{"formula": "CuAu-ordered GaInP2", "xc": "r²SCAN", "lattice constant a [Å]": 4.001, "lattice constant c [Å]": 5.713, "density [g/cm³]": 4.475, "mean distance to the nearest neighbour [Å]": 2.425, "shortest distance from Ga to its first shell of neighbours [Å]": 2.390, "longest distance from Ga to its first shell of neighbours [Å]": 2.390}
{"formula": "Sn2S2SeTe", "sg": "Pm", "xc": "r²SCAN+D3(BJ)", "lattice constant a [Å]": 6.235, "lattice constant b [Å]": 3.826, "lattice constant c [Å]": 6.601, "density [g/cm³]": 5.357, "mean distance to the nearest neighbour [Å]": 2.672, "mean distance from Sn to its 6 nearest neighbours [Å]": 2.704}
{"formula": "V3Au2", "sg": "I4/mmm", "xc": "r²SCAN", "lattice constant a [Å]": 3.071, "lattice constant c [Å]": 15.74, "density [g/cm³]": 12.23, "mean distance to the nearest neighbour [Å]": 2.616}
{"formula": "PbTe", "sg": "P63/mmc", "case": "+0.8% uniaxial strain along [11-20]", "xc": "HSE", "lattice constant a [Å]": 4.531, "lattice constant c [Å]": 7.897, "density [g/cm³]": 7.877, "mean distance to the nearest neighbour [Å]": 3.281, "shortest distance from Te to its first shell of neighbours [Å]": 3.281, "longest distance from Te to its first shell of neighbours [Å]": 3.284, "experimental value": "unstrained PbTe (altaite, Fm-3m): density 8.15 g/cm³ (natural mineral)"}
{"formula": "IrTiGe", "sg": "P-6m2", "case": "+1.5% uniaxial deformation along [0001]", "xc": "r²SCAN", "lattice constant a [Å]": 4.245, "lattice constant c [Å]": 2.908, "density [g/cm³]": 11.44, "mean distance to the nearest neighbour [Å]": 2.584, "shortest distance from Ti to its first shell of neighbours [Å]": 2.850, "longest distance from Ti to its first shell of neighbours [Å]": 2.908}
{"formula": "CoPtNiSi3", "sg": "R3m", "xc": "r²SCAN", "lattice constant a [Å]": 3.719, "lattice constant c [Å]": 20.25, "density [g/cm³]": 8.155, "mean distance to the nearest neighbour [Å]": 2.304}
{"formula": "ZnV2O6", "sg": "Amm2", "case": "-1% biaxial strain in the (001) plane", "xc": "r²SCAN", "lattice constant a [Å]": 5.092, "lattice constant b [Å]": 5.326, "lattice constant c [Å]": 9.748, "density [g/cm³]": 3.307, "mean distance to the nearest neighbour [Å]": 1.744, "shortest distance from V to its first shell of neighbours [Å]": 1.572, "experimental value": "unstrained ZnV2O6 (C2): density 4350 kg/m³"}
{"formula": "TiHf2N3", "sg": "I4/mmm", "xc": "GGA-PBEsol", "lattice constant a [Å]": 3.127, "lattice constant c [Å]": 13.30, "density [g/cm³]": 11.41, "mean distance to the nearest neighbour [Å]": 2.170}
{"formula": "Hf2CN4", "sg": "P-3m1", "xc": "r²SCAN", "lattice constant a [Å]": 3.515, "lattice constant c [Å]": 8.040, "density [g/cm³]": 8.205, "mean distance to the nearest neighbour [Å]": 1.716}
{"formula": "NiV5", "sg": "P2/m", "xc": "r²SCAN", "lattice constant a [Å]": 2.996, "lattice constant b [Å]": 4.183, "lattice constant c [Å]": 6.263, "density [g/cm³]": 6.828, "mean distance to the nearest neighbour [Å]": 2.505, "β of the conventional cell [°]": 103.8}
{"formula": "fluorite-type SnO2", "sg": "Fm-3m", "xc": "HSE", "lattice constant a [Å]": 5.048, "density [g/cm³]": 7.784, "mean distance to the nearest neighbour [Å]": 2.186, "mean distance from Sn to its 8 nearest neighbours [Å]": 2.186, "experimental value": "SnO2 (tetragonal, hexagonal or orthorhombic): density 6.95 g/cm³"}
{"formula": "CrSbF6", "sg": "R-3", "xc": "HSE", "remark": "doubtful: two programs disagree under PBEsol", "lattice constant a [Å]": 5.656}
{"formula": "InSc4N5", "sg": "I4/m", "xc": "r²SCAN", "lattice constant a [Å]": 7.187, "lattice constant c [Å]": 4.536, "density [g/cm³]": 5.169, "mean distance to the nearest neighbour [Å]": 2.215}
{"formula": "TlCl2Br", "sg": "Cm", "case": "at 3 GPa", "xc": "HSE06+D3", "lattice constant a [Å]": 6.472, "lattice constant b [Å]": 11.21, "lattice constant c [Å]": 6.161, "density [g/cm³]": 5.622, "mean distance to the nearest neighbour [Å]": 2.598, "shortest distance from Tl to its first shell of neighbours [Å]": 2.561}
{"formula": "Ga3ZrHf2", "sg": "Cmmm", "case": "(001)-plane biaxial strain: +0.75%", "xc": "r²SCAN", "lattice constant a [Å]": 4.278, "lattice constant b [Å]": 12.87, "lattice constant c [Å]": 4.011, "density [g/cm³]": 9.888, "mean distance to the nearest neighbour [Å]": 2.920, "shortest distance from Zr to its first shell of neighbours [Å]": 2.932}
{"formula": "Rb2CdZnF6", "sg": "Fm-3m", "xc": "HSE", "lattice constant a [Å]": 8.571, "density [g/cm³]": 4.881, "mean distance to the nearest neighbour [Å]": 2.266, "mean distance from Rb to its 12 nearest neighbours [Å]": 3.032}